Calculations on Ce1 K2 Sc1 Te4 [P2/m, no. 10] with r²SCAN+rVV10 shifted to the HSE06 gap yield a refractive index at 589 nm normal to the ab plane of 2.45, a refractive index nb at 589 nm of 2.71 and a refractive index at 589 nm for light polarized along a of 2.74.
Calculations on Cu1 F6 Li1 Rb1 [Imma, no. 74] with r²SCAN shifted to the HSE06 gap yield a refractive index at 589 nm for light polarized along a of 0.59, a refractive index nb at 589 nm of 0.69 and a c-axis refractive index at 589 nm of 1.25.
With r²SCAN shifted to the HSE06 gap, we obtain for Ag1 F4 Li1 [C2/c, no. 15] a refractive index nb at 589 nm of 1.64, a refractive index at 589 nm nearly normal to the ab plane of 1.83 and a 589 nm refractive index along an indicatrix axis inclined at 3° to a of 1.92.
With r²SCAN+rVV10 shifted to the HSE06 gap, we obtain for Cl4 F2 Rb2 Sn1 [C2/m, no. 12] a refractive index n for 589 nm light polarised at 50° to the c axis of 1.62, a 589 nm refractive index along an indicatrix axis inclined at 38° to a of 1.71 and a refractive index nb at 589 nm of 1.72.
Calculations on Br1 F2 H1 Pb1 [P21/m, no. 11] with r²SCAN shifted to the HSE06 gap+SOC yield a refractive index nb at 589 nm of 2.02, a refractive index at 589 nm nearly normal to the ab plane of 2.11 and a 589 nm refractive index along an indicatrix axis inclined at 6° to a of 2.29.
Calculations on As1 In1 Se1 Sn1 [P3m1, no. 156] with r²SCAN+rVV10 shifted to the HSE06 gap yield a n(E ⊥ c) at 589 nm of 3.80 and a c-axis refractive index at 589 nm of 3.97.
Calculations on I1 K3 O5 [P4/nmm, no. 129] with r²SCAN shifted to the HSE06 gap yield a n(E ⊥ c) at 589 nm of 1.72 and a c-axis refractive index at 589 nm of 1.62.
With r²SCAN+rVV10 shifted to the HSE06 gap, we obtain for Al1 Cl6 In2 Na1 [P-3m1, no. 164] a n(E ⊥ c) at 589 nm of 1.97 and a c-axis refractive index at 589 nm of 1.91.
With r²SCAN+U shifted to the HSE06 gap, we obtain for Fe1 In2 Li3 O6 [C2/m, no. 12] a refractive index at 589 nm normal to the ab plane of 1.94, a refractive index at 589 nm for light polarized along a of 2.03 and a refractive index nb at 589 nm of 2.04.
Calculations on Na2 Pu1 S3 [C2/m, no. 12] with r²SCAN shifted to the HSE06 gap yield a refractive index at 589 nm nearly normal to the ab plane of 2.43, a refractive index nb at 589 nm of 2.86 and a 589 nm refractive index along an indicatrix axis inclined at 8° to a of 3.31.
Calculations on O4 Sr3 Zn1 [Cmmm, no. 65] with r²SCAN shifted to the HSE06 gap yield a refractive index at 589 nm for light polarized along a of 1.96, a refractive index nb at 589 nm of 1.96 and a c-axis refractive index at 589 nm of 1.99.
Calculations on Al1 O6 Sc1 W1 [P-31c, no. 163] with r²SCAN shifted to the HSE06 gap yield a n(E ⊥ c) at 589 nm of 2.24 and a c-axis refractive index at 589 nm of 2.18.
With r²SCAN shifted to the HSE06 gap, we obtain for F2 K4 O1 [Pbam, no. 55] a refractive index at 589 nm for light polarized along a of 1.57, a refractive index nb at 589 nm of 1.56 and a c-axis refractive index at 589 nm of 1.54.
Calculations on ordered GeTe0.5Se0.5 [Pmc21, no. 26] with r²SCAN+rVV10 shifted to the HSE06 gap yield a refractive index at 589 nm for light polarized along a of 4.41, a refractive index nb at 589 nm of 4.48 and a c-axis refractive index at 589 nm of 6.77.
Calculations on Cu6 S8 Se4 Sn3 Zn3 [Cm, no. 8] with r²SCAN shifted to the HSE06 gap yield a refractive index nb at 589 nm of 2.87, a refractive index at 589 nm for light polarized along a of 3.19 and a refractive index at 589 nm normal to the ab plane of 3.33.
Calculations on Cl3 In1 Sn1 [R3c, no. 161] with r²SCAN+rVV10 shifted to the HSE06 gap yield a n(E ⊥ c) at 589 nm of 2.24 and a c-axis refractive index at 589 nm of 2.35.
With r²SCAN shifted to the HSE06 gap+SOC, we obtain for Ba3 O4 Pb1 [C2/m, no. 12] a 589 nm refractive index along an indicatrix axis inclined at 5° to a of 2.17, a refractive index nb at 589 nm of 2.19 and a refractive index at 589 nm nearly normal to the ab plane of 2.22.
Calculations on Pb2 Rb2 S1 Se2 [C2/m, no. 12] with r²SCAN shifted to the HSE06 gap+SOC yield a refractive index n for 589 nm light polarised at 22° to the c axis of 2.57, a refractive index nb at 589 nm of 2.67 and a 589 nm refractive index along an indicatrix axis inclined at 49° to a of 3.73.
With r²SCAN+U shifted to the HSE06 gap, we obtain for Na2LiMn(CO3)(PO4) [P21/m] a refractive index nb at 589 nm of 1.54, a 589 nm refractive index along an indicatrix axis inclined at 9° to a of 1.60 and a refractive index at 589 nm nearly normal to the ab plane of 1.62.
Calculations on C13H8BrNO3S [P-1, no. 2] with r²SCAN+rVV10 shifted to the HSE06 gap yield a 589 nm refractive index along an indicatrix axis inclined at 48° to a of 1.61, a refractive index n for 589 nm light polarised at 25° to the c axis of 2.18 and a 589 nm refractive index along an indicatrix axis inclined at 42° to a of 2.80.
With r²SCAN+U shifted to the HSE06 gap, we obtain for CoMoO3(SeO3)·H2O [P-1, no. 2] a 589 nm refractive index along an indicatrix axis inclined at 45° to a of 2.01, a refractive index n for 589 nm light polarised at 51° to the c axis of 2.18 and a n (λ = 589 nm, E at 40° to b) of 2.27.
With r²SCAN+rVV10 shifted to the HSE06 gap, we obtain for C23H27N3O3S [P1, no. 1] a 589 nm refractive index along an indicatrix axis inclined at 33° to a of 1.77, a refractive index n for 589 nm light polarised at 56° to the c axis of 1.77 and a n (λ = 589 nm, E at 22° to b) of 5.59.
With r²SCAN shifted to the HSE06 gap, we obtain for Ca1 Ir1 O6 Rh1 [P-31c, no. 163] a n(E ⊥ c) at 589 nm of 1.66 and a c-axis refractive index at 589 nm of 1.80.
Calculations on Be2 F8 Pb1 Rb2 [R-3m, no. 166] with r²SCAN shifted to the HSE06 gap+SOC yield a n(E ⊥ c) at 589 nm of 1.55 and a c-axis refractive index at 589 nm of 1.56.
With r²SCAN shifted to the HSE06 gap, we obtain for β-LiUO2(AsO4) [P-1] a 589 nm refractive index along an indicatrix axis inclined at 45° to a of 1.77, a n (λ = 589 nm, E at 36° to b) of 1.79 and a refractive index n for 589 nm light polarised at 46° to the c axis of 1.82.
With r²SCAN shifted to the HSE06 gap, we obtain for Li2Mg5H12 [C2/m] a refractive index n for 589 nm light polarised at 12° to the c axis of 1.97, a 589 nm refractive index along an indicatrix axis inclined at 29° to a of 2.01 and a refractive index nb at 589 nm of 2.01.
Calculations on Cs3 K1 Np2 Te6 [C2/m, no. 12] with r²SCAN+rVV10 shifted to the HSE06 gap yield a refractive index at 589 nm nearly normal to the ab plane of 2.55, a n (λ = 589 nm, E at 33° to b) of 3.10 and a 589 nm refractive index along an indicatrix axis inclined at 32° to a of 3.10.
Calculations on O9 Sc4 V2 [P-3c1, no. 165] with r²SCAN+U shifted to the HSE06 gap yield a n(E ⊥ c) at 589 nm of 2.13 and a c-axis refractive index at 589 nm of 2.07.
With r²SCAN+rVV10 shifted to the HSE06 gap, we obtain for Na2 Sn1 Te4 Th1 [P2/m, no. 10] an index of refraction at 589 nm approximately perpendicular to the bc-plane of 3.13, a refractive index nb at 589 nm of 3.94 and a refractive index n for 589 nm light polarised at 4° to the c axis of 4.28.
Calculations on Cu3 O16 P4 Ti1 [Pm, no. 6] with r²SCAN shifted to the HSE06 gap yield a refractive index n for 589 nm light polarised at 35° to the c axis of 1.64, a 589 nm refractive index along an indicatrix axis inclined at 33° to a of 2.04 and a refractive index nb at 589 nm of 2.93.
With r²SCAN+rVV10 shifted to the HSE06 gap, we obtain for Ag1 B2 Br8 Tl1 [R-3, no. 148] a n(E ⊥ c) at 589 nm of 2.06 and a c-axis refractive index at 589 nm of 2.05.
Calculations on Ag2 Cs1 K3 Sb2 [Pm, no. 6] with r²SCAN+rVV10 shifted to the HSE06 gap yield a 589 nm refractive index along an indicatrix axis inclined at 35° to a of 2.85, a refractive index n for 589 nm light polarised at 49° to the c axis of 3.66 and a refractive index nb at 589 nm of 3.88.